First-principles data

scalar-relativistic r2SCAN predicts that a free pair of neutral sodium and cesium atoms (zero of energy at infinitely separated atoms, lowest electronic state obtained) (remark: not checked against measurements) has an interaction energy at a separation of 2 Å of 4.415 eV, an interaction energy at a separation of 2.2 Å of 2.446 eV, an interaction energy at a separation of 2.4 Å of 1.359 eV, an interaction energy at a separation of 2.6 Å of 0.707 eV, an interaction energy at a separation of 2.8 Å of 0.282 eV and an interaction energy at a separation of 3 Å of -0.010 eV.